Calculated properties

gas-phase reaction Ru(NH2)2Cl2 + NH3 → Ru(NH2)3Cl + HCl
functional: ωB97M-V//ωB97X-D3(BJ)
remark: this method missed its lab check on transition metals' reaction enthalpies
reaction enthalpy at 298 K: 42.6 kJ/mol
Gibbs energy of reaction at 100 °C and 1 bar: 48.0 kJ/mol
Gibbs energy of reaction at 200 °C and 1 bar: 48.8 kJ/mol
Gibbs energy of reaction at 300 °C and 1 bar: 49.5 kJ/mol
Gibbs energy of reaction at 400 °C and 1 bar: 49.9 kJ/mol

BN in F-43m, N on B's site, net spin 0 μB at charge 0 and 1 μB at charge -1
functional: HISS
remark: this method missed its lab check
transition level above valence band (0/-1): 5.41 eV
transition level below conduction band (0/-1): 1.24 eV

4H-SiC in #186, vanadium dopant on a Si site adjacent to a Mg dopant on a Si site, 4H polytype, charge -2, spin 1/2, on the quasi-cubic site of Si and the quasi-cubic site of Si, about C1 symmetry, nucleus: Mg with 4 C at 2.08 to 2.11 Å, part of the defect, 3.04 Å from the atom with the most spin
functional: PBEsol on HSE06 geometries
quadrupole coupling eQVzz/h of ²⁵Mg: 4.71 MHz
net spin on the atom (in its Voronoi cell): -0.002 electrons

monoclinic HfO2, H_i–Ba_Hf, net spin 1 μB at charge -2 and 0 μB at charge -3
functional: DD-r²SCAN
remark: one charge is never the lowest (negative U); the host also self-traps holes; such values missed their lab check
vertical emission energy if radiative (hole capture at charge -3): 1.44 eV
vertical photoionization energy (hole release from charge -2): 5.05 eV

amorphous Ga-Zn oxide (Ga:Zn = 1:1), Zn atom (bonded to 4 O; 3.40 Å from the defect) at an O vacancy (charge 0; the missing O was bonded to 2 Ga and 1 Zn; nearest metals Zn at 1.4 Å, Ga at 1.7 Å, Ga at 3.0 Å, Ga at 3.1 Å and Ga at 3.4 Å)
functional: r2SCAN
remark: such values missed their lab check; a learned potential made the glass
quadrupole coupling C_Q of ⁶⁷Zn: -19.9 MHz
field-gradient asymmetry η: 0.52

ordered Mg0.25Zn0.75Se in #215, point defect C_Mg, an ordered alloy
functional: HSE06
remark: the host's gap may be too narrow
transition level above valence band (+2/+1): 1.06 eV
transition level below conduction band (+2/+1): 1.58 eV
transition level above valence band (+1/-1): 1.60 eV
transition level below conduction band (+1/-1): 1.04 eV

one sulfur atom introduced into the amorphous Ti37Al27C36 structure, mean over cells, no tunneling
functional: RPBE + harmonic transition-state theory on rescaled r²SCAN geometries and vibrations
remark: not checked against measurements; a site's energy may be too low, if the glass itself settled; a cell of the glass isn't fully settled; the settled glass's own saddles weren't calculated, which makes the barrier unsure; a most stable site has a host atom moved to another place, and a lower one may have been missed; mostly host atoms move at a saddle, so the prefactor is poor; the glass itself settled at a site, which makes this unsure; for H in metallic glasses such barriers are mostly above the measured ones; a learned potential made the glass; may be off by several orders of magnitude
log10 of the diffusivity in m²/s (25 °C): -40.8
log10 of the diffusivity in m²/s (100 °C): -33.9
log10 of the diffusivity in m²/s (400 °C): -21.8

ZnF2(110), ligand transfer F* + Hacac → acac* + HF, which hands acac to a top Zn atom (originally bonded to 5 F), 1.65 nm² cell
functional: r²SCAN+rVV10
remark: the product has a lower form
zero-point correction to the reaction energy (from the separated reactants to the separated products): -0.10 eV

TiAl in P4/mmm, Br trapped at a vacancy of Al, Br next to 8 Ti and 4 Al
functional: RPBE on rescaled r²SCAN geometries
remark: not checked against measurements; run without spin, though r2SCAN would give the crystal moments
binding energy of interstitial Br to the vacancy (positive if they attract, without zero-point energy): 4.23 eV
binding energy of interstitial Br to the vacancy (positive if they attract, with zero-point energy from r2SCAN): 4.26 eV

wurtzite ZnO in #186, point defect Ir_Zn, net spin 0 μB at charge +3 and 1 μB at charge +2
functional: HSE06
remark: such barriers missed their lab check, and real ones can be far lower
Marcus capture barrier (electron capture at charge +3): 0.10 eV
classical capture barrier from the configuration-coordinate curves (hole capture at charge +2): 0.04 eV
Marcus capture barrier (hole capture at charge +2): 0.04 eV

amorphous oxide of In and Ga in the atomic ratio 1:5, O atom (bonded to 1 In and 2 Ga; 3.22 Å from the defect) at an O vacancy (charge +2; the missing O was bonded to 3 Ga; nearest metals Ga at 1.8 Å, Ga at 2.3 Å, Ga at 2.4 Å, Ga at 2.5 Å and In at 3.5 Å)
functional: r2SCAN
remark: such values missed their lab check; a learned potential made the glass
quadrupole coupling C_Q of ¹⁷O: 5.84 MHz
field-gradient asymmetry η: 0.13

Si-N bond-breaking reaction in wet etching of silicon nitride by aqueous F⁻ (cluster model Si(OH)3-NHSiH3), 2 further explicit waters, etchant at 1 mol/L, associative path
functional: LC-ωPBE-D3(BJ)/SMD//B3LYP-D4
remark: this method missed its lab check; in ωB97M-V/SMD it lies below a neighboring minimum, so is no barrier from that side
Gibbs energy of the third transition state relative to the separated reactants (H transfer, 25 °C): 53.2 kJ/mol
Gibbs energy of the fourth transition state relative to the separated reactants (Si-N breaks, 25 °C): 43.4 kJ/mol

Al8SbAs7 in F-43m, Be on Al's site, an ordered alloy, on the 16e site with 3 As + 1 Sb neighbours at a mean 2.49 Å
functional: r²SCAN with HSE06 band edges
remark: this method missed its lab check
highest stable charge: 0.00 e
lowest stable charge: -1 e

Zn(C2H5)2 adsorbed on Rh(111) precovered with 1.3 hfac per nm², 1.57 nm² cell, hfac: hexafluoroacetylacetonate
functional: rev-vdW-DF2
remark: an adsorbed state may be short-lived; it may split as it lands
net Bader charge on the adsorbate: 0.32 e
work function change on adsorption: -0.54 eV
highest harmonic wavenumber of the adsorbate: 3035 cm-1

the reactant complex of the gas-phase ligand exchange Ir(EtCp)(CO)2 + Al(CH3)3 → Ir(CH3)(CO)2 + Al(EtCp)(CH3)2, singlet
functional: ωB97X-D3(BJ)
Ir-C distance (bond that the reaction breaks): 2.23 Å
Ir-C Mayer bond order (bond that the reaction breaks): 1.84
Al-C distance (bond that the reaction breaks): 1.98 Å
Al-C Mayer bond order (bond that the reaction breaks): 1.04
Ir-C distance (bond that the reaction forms): 3.65 Å
Ir-C Mayer bond order (bond that the reaction forms): 0.00

amorphous SiO2 after drying, with 1.4 free OH/nm² and exposed, strained Si centers, O atom (in CH3O3S; bonded to S; one of 2 alike) of reacted MeSO3H (split into CH3O3S (on Si) and H (on O)), coverage 0.69 per nm²
functional: HSE06 ΔSCF on r²SCAN+rVV10 geometries
remark: not checked against measurements; one small patch, and a learned potential made the glass; the surface is metastable, as it has a lower form; other products may be lower
core-level O 1s binding-energy shift (relative to O bonded to S in gaseous MeSO3H): -0.13 eV

hydroxylated (1-102) face of α-Al2O3 with 4.1 singly coordinated and 4.1 multiply coordinated OH groups per nm², band of the bend of OH bonded to three Al (the lower in wavenumber of 2 such; 4 modes per cell) at the reacting site before the step O-H* + HfCl4 → O-HfCl3* + HCl, 1.2 nm² cell
functional: PBEsol
remark: not checked against measurements
infrared intensity (per cell, field normal to the surface): 33 km/mol

Mo-for-Si substitution at the Σ5 (310)[001] STGB of fluorite CoSi2, one solute atom per 0.89 nm²
functional: PBEsol
remark: not checked against measurements; the solute relaxes over 1 Å off that site
segregation energy from a substitutional site in bulk CoSi2 (negative if bound) (most stable site): -0.82 eV

amorphous In-Ga-Zn oxide (In:Ga:Zn = 2:3:1), O atom (bonded to 2 In and 2 Ga at 1.86 to 2.23 Å), defect-free, quenched sample 4
functional: LAK on r²SCAN geometries
remark: such values missed their lab check; a learned potential made the glass; the sign means little, as η is near 1
quadrupole coupling C_Q of ¹⁷O: 2.40 MHz

amorphous In-Ga-Zn oxide (In:Ga:Zn = 1:3:2), Zn atom (bonded to 4 O; 3.75 Å from the defect) at an O vacancy holding one H (charge +1; as H on metal; the missing O was bonded to 2 In and 1 Ga; nearest metals In at 1.9 Å, In at 2.1 Å, Ga at 2.8 Å, Zn at 3.3 Å and Ga at 3.4 Å)
functional: LAK on r²SCAN geometries
remark: such values missed their lab check; a learned potential made the glass
quadrupole coupling C_Q of ⁶⁷Zn: 29.1 MHz

gaseous TiCl2(NH2), name: amidodichlorotitanium
functional: G0W0@ωB97X-D3(BJ)//ωB97X-D3(BJ)
remark: not checked against measurements
binding energy of occupied level 7 (counted from the highest, with levels of like energy grouped): 13.2 eV
binding energy of occupied level 8 (counted from the highest, with levels of like energy grouped): 14.1 eV
binding energy of occupied level 9 (counted from the highest, with levels of like energy grouped): 17.1 eV
binding energy of occupied level 10 (counted from the highest, with levels of like energy grouped): 24.3 eV
binding energy of occupied level 11 (counted from the highest, with levels of like energy grouped): 26.7 eV

clean GaAs(001)-c(4×4)β, reaction H2Se(g) → SeH* + H* (dissociative adsorption) at the two atoms of one dimer (bare As and bare As), the dimer is the middle one of its block, 1.28 nm² cell
functional: r²SCAN+rVV10
length of the new Se-As bond in the product: 2.51 Å
length of the new H-As bond in the product: 1.51 Å

Mo2C in #60, Ge interstitial migration, axes a < c < b
functional: PBEsol on r²SCAN geometries
remark: not checked against measurements
migration barrier (along [001]): 1.11 eV
migration barrier (in all three dimensions): 2.12 eV
solution energy at the highest saddle (against bulk Ge): 5.85 eV

ordered Hf0.5Zr0.5O2 in #7, point defect N_O, on the O site with 2 Hf + 1 Zr neighbours at a mean 2.11 Å, net spin 1 μB at charge +2 and 0 μB at charge +1, in a metastable form at charge +2
functional: HSE06
remark: such values missed their lab check
emission width at 0 K (electron capture at charge +2): 0.56 eV

Pt2Al3 in #164, isolated [10-10] nanowire with a diameter of 0.44 nm, made, 7 atoms per repeat, as Al4Pt3, 300 K, current along the wire
functional: r2SCAN
remark: not checked against measurements; partly reconstructed from the ideal cut; gapped, so only thermal carriers conduct and the value is very unsure
ballistic conductance: 0.201 G₀
ballistic conductance per cross-sectional area: 0.102 ×10¹⁵ S/m²
ratio to the bulk's ballistic conductance per area: 0.211
ratio to the bulk's conductivity (at the same constant relaxation time): 0.0930

amorphous In-Ga-Zn oxide (In:Ga:Zn = 3:1:1), O atom (bonded to 1 In, 1 Ga and 1 Zn at 1.84 to 2.12 Å), defect-free, quenched sample 6
functional: r²SCAN with semicore states
remark: such values missed their lab check; a learned potential made the glass
quadrupole coupling C_Q of ¹⁷O: 4.57 MHz

amorphous oxide of In and Zn in the atomic ratio 5:1, O atom (bonded to 3 In; 2.81 Å from the defect) at interstitial H (charge -1; as H on metal; nearest metals Zn at 1.7 Å, In at 2.0 Å, Zn at 2.5 Å, Zn at 3.2 Å and In at 3.3 Å)
functional: r2SCAN
remark: not checked against measurements; a learned potential made the glass; usually not the lowest form at this charge; without the cell's charged background, about 0.2 eV higher per unit of positive charge; with the core hole its sign may differ
initial-state O 1s binding-energy shift (relative to its element's mean in the defect-free film): -0.31 eV
initial-state O 1s binding-energy shift (relative to the same atom without the defect): -0.12 eV

(CH3)2NNH2 on Ru(0001) with 1.9 chd nm⁻² preadsorbed, 1.59 nm² cell, chd: 1,3-cyclohexadiene
functional: RPBE//rev-vdW-DF2
remark: the same calculation in rev-vdW-DF2 missed its lab check on clean surfaces
adsorption energy (negative if bound): 0.17 eV

the product complex of the gas-phase reaction Hf(MeCp)2(CH3)2 + SiH(NH2)3 → HfH(MeCp)(CH3)2 + Si(NH2)3(cyclo[C(CH3)CHCHCHCH]), singlet; second reactant: a molecular model of a hydride on nitride; surface modeled: silicon nitride
functional: r²SCAN-D4//ωB97X-D3(BJ)
remark: not checked against measurements
enthalpy at 298 K relative to the separated reactants: 93.1 kJ/mol

amorphous oxide of In and Ga in the atomic ratio 1:1, O atom (bonded to 1 In and 2 Ga; to 2 In and 2 Ga without the defect; 2.55 Å from the defect) at an O vacancy holding one H (charge +1; as H on metal; the missing O was bonded to 3 In and 1 Ga; nearest metals In at 2.0 Å, In at 2.1 Å, Ga at 2.4 Å, In at 2.6 Å and In at 3.8 Å)
functional: HSE06 on r²SCAN geometries
remark: such values missed their lab check; a learned potential made the glass
quadrupole coupling C_Q of ¹⁷O: -3.69 MHz

interstitial hydrogen in low-density amorphous InGaZnO4 (5.53 g/cm³), 168-atom sample no. 2
functional: HSE06 + transition-state theory with r²SCAN prefactors
remark: a learned potential made the glass; the activation energy is too high, to judge by measurements
log10 of the defect's diffusivity in cm²/s (charge +1, at 100 °C): -18.4
log10 of the defect's diffusivity in cm²/s (charge +1, at 200 °C): -15.0
log10 of the defect's diffusivity in cm²/s (charge +1, at 300 °C): -12.7

borophosphosilicate glass with three B and two P to 14 Si (modelled as Si28B6P4O75), reaction B-O + H2S → B-SH + H-O of one molecule with one B-O bond, at one 1.37 Å bond picked for a low transition state, with the attacked B bonded to 3 O, and the leaving O to 1 B and 1 Si at an angle of 118° to the bond
functional: transition-state theory on r²SCAN+rVV10
remark: not checked against measurements; the glass is a bond-switching model; may be several orders of magnitude too high; the attacked bond doesn't fully break; a higher saddle may lie on the way; no tunnelling or back reaction
log10 of the rate constant in s⁻¹ (once the molecule is beside the bond, 25 °C): -12.7
log10 of the rate per bond in s⁻¹ (in equilibrium with the gas at 1 bar, 25 °C): -12.9